First-principles data

compound & space group & case & theory & remark & result \\
\hline
AuCd2Zn3 & R-3m, no. 166 & - & BEEF-vdW & - & density of states within about 0.2 eV of the Fermi level 0.261 states/eV per atom \\
Mn3Nb2Ti & P4/mmm, no. 123 & +3.6% uniaxial strain along [001], other dimensions held & r2SCAN meta-GGA & doubtful & density of states within about 0.2 eV of the Fermi level 0.522 states/eV per atom; spin polarisation near the Fermi level -46.21 %; largest spin moment on one atom 0.945 μB; energy relative to the unstrained cell 19.32 meV/atom; uniaxial stress, positive in tension 11.61 GPa \\
Ag7Zn3 & C2/m, no. 12 & -3% biaxial strain in the (001) plane, other dimensions held & SOGGA11 & - & density of states within about 0.2 eV of the Fermi level 0.241 states/eV per atom \\
beta-Cr2N & - & - & r2SCAN-L & - & density of states within about 0.2 eV of the Fermi level 1.107 states/eV per atom \\
In3Pt2 & P-3m1, no. 164 & -3% uniaxial strain along [0001] & DFT (PBEsol) & - & density of states within about 0.2 eV of the Fermi level 0.239 states/eV per atom; uniaxial stress, positive in tension -4.969 GPa \\
Cu2Ge & Fm-3m, no. 225 & - & TM & - & density of states within about 0.2 eV of the Fermi level 0.385 states/eV per atom; mean Fermi velocity 10.31 10⁵ m/s \\
BaLaFe2O6 & P4/mmm & - & DFT-LDA & - & density of states within about 0.2 eV of the Fermi level 0.386 states/eV per atom; spin polarisation near the Fermi level -48.76 %; largest spin moment on one atom 2.762 μB \\
MnMo2 & I4/mmm, no. 139 & - & HSE06 hybrid DFT & not the ground state & density of states within about 0.2 eV of the Fermi level 0.575 states/eV per atom; spin polarisation near the Fermi level 1.00 %; largest spin moment on one atom 3.885 μB \\
Ta4V5 & P-3m1, no. 164 & - & DFT-LDA & - & density of states within about 0.2 eV of the Fermi level 1.629 states/eV per atom \\
LaMnNP & P4/nmm, no. 129 & +3% biaxial strain in the (001) plane & HSE06 hybrid DFT & - & density of states within about 0.2 eV of the Fermi level 0.149 states/eV per atom; spin polarisation near the Fermi level -6.88 %; largest spin moment on one atom 1.953 μB \\
S2Se2Te2Zr3 & P-3m1, no. 164 & -2% biaxial strain in the (0001) plane & r2SCAN+D3(BJ) & - & density of states within about 0.2 eV of the Fermi level 0.203 states/eV per atom; energy relative to the unstrained cell 8.241 meV/atom; mean in-plane stress, positive in tension -2.642 GPa \\
Sc4Sn3Ge & Pmm2 & -3% uniaxial strain along [001], other dimensions held & DFT (PBEsol) & - & density of states within about 0.2 eV of the Fermi level 0.579 states/eV per atom; energy relative to the unstrained cell 12.68 meV/atom; uniaxial stress, positive in tension -6.214 GPa \\
AuSe2Sr & C2/m, no. 12 & - & r2SCAN+rVV10 & doubtful: the cells may differ in a second way, such as a distortion that only some of them made, so their differences needn't come from the stated change & density of states within about 0.2 eV of the Fermi level 0.859 states/eV per atom; mean Fermi velocity 2.494 10⁵ m/s \\
TiMnCoSn & F-43m & - & BEEF-vdW & - & density of states within about 0.2 eV of the Fermi level 0.269 states/eV per atom; mean Fermi velocity 1.445 10⁵ m/s; shear modulus (Hill average) 99.01 GPa; Young's modulus (Hill average) 249.8 GPa; elastic constant C11 299.9 GPa; elastic constant C12 111.7 GPa \\
ordered In0.5Ga0.5P & Cmmm, no. 65 & - & HSE06 hybrid DFT & - & density of states within about 0.2 eV of the Fermi level 0.310 states/eV per atom \\
Co5MgV4 & P4/mmm, no. 123 & - & optB88-vdW & - & density of states within about 0.2 eV of the Fermi level 0.982 states/eV per atom; spin polarisation near the Fermi level 53.82 %; largest spin moment on one atom 1.211 μB \\
AgLaO3 & Pm-3m, no. 221 & - & vdW-DF-cx & - & density of states within about 0.2 eV of the Fermi level 0.178 states/eV per atom \\
Cs2IrCl2Br4 & I4/mmm & - & BLYP & - & density of states within about 0.2 eV of the Fermi level 0.904 states/eV per atom; spin polarisation near the Fermi level -57.88 %; largest spin moment on one atom 0.493 μB \\
Pt8Sn & I4/mmm, no. 139 & +1.6% biaxial strain in the (110) plane & DFT-LDA & - & density of states within about 0.2 eV of the Fermi level 1.047 states/eV per atom \\
ordered InP0.5Sb0.5 & P-4m2, no. 115 & at 3 GPa & HSEsol & - & density of states within about 0.2 eV of the Fermi level 0.333 states/eV per atom; mean Fermi velocity 11.39 10⁵ m/s \\
FeMn3Pd3 & Cm, no. 8 & - & DFT (PBEsol) & not the ground state & density of states within about 0.2 eV of the Fermi level 0.773 states/eV per atom; spin polarisation near the Fermi level -43.10 %; largest spin moment on one atom 3.812 μB \\
Rh4Y3Zr & P4/mmm, no. 123 & -1% biaxial strain in the (001) plane & r2SCAN meta-GGA & doubtful: the k-mesh, or the interpolation on it, may be too coarse & density of states within about 0.2 eV of the Fermi level 0.445 states/eV per atom \\
CuNi3Rh3 & Cm, no. 8 & on the lattice of Co3Ni3Cu & r2SCAN meta-GGA & - & density of states within about 0.2 eV of the Fermi level 1.434 states/eV per atom \\
ordered CaGa3Si0.5Ge0.5 & Amm2, no. 38 & - & optB88-vdW & - & density of states within about 0.2 eV of the Fermi level 0.257 states/eV per atom \\